{"formula": "dried amorphous SiO2, with strained, exposed Si and 1.4 free OH per nm²", "case": "C atom (in CH3; bonded to 3 H, and to Si of the surface) of reacted AlMe2Cl (split into CH3AlCl (on O) and CH3 (on Si)), coverage 0.69 per nm²", "xc": "PBEsol ΔSCF on r2SCAN+rVV10 geometries", "remark": "its lab check passed, but had no case like this; one small patch, and a learned potential made the glass; the surface is metastable, as it has a lower form; other products may be lower", "C 1s binding energy (referenced to the vacuum level of the adsorbate-free surface, calibrated to one measured line) [eV]": 290.54}